Simulation summary

r²SCAN+rVV10 run on alpha-AlF₃ (01-12), 6-fold coordinated site, top Al atom (originally bonded to 6 F) carrying 1 acnac (the surface has 1 F fewer; acnac = 4-iminopent-2-en-2-olate), 1.92 nm² surface cell finished: Bader charge q of the aluminum atom = 2.66 e, Q_Bader(ligands, total) = -0.78 e, outward displacement Δz of the aluminum atom = -0.06 Å, shortest Al–surface bond length = 1.79 Å, remaining surface coordination of the Al atom, ligands excluded = 5